First-principles data

Task: estimate the r2SCAN+rVV10 on rescaled r2SCAN geometries result for the He interstitial in cubic NiSi2 in Fm-3m (at 1 bar He, assuming no compound formation) (remark: not checked against measurements).
Answer: common logarithm of the equilibrium He-to-host atom ratio in solid solution at 100 °C -31.0, common logarithm of the equilibrium He-to-host atom ratio in solid solution at 400 °C -20.3 and common logarithm of the equilibrium He-to-host atom ratio in solid solution at 800 °C -15.4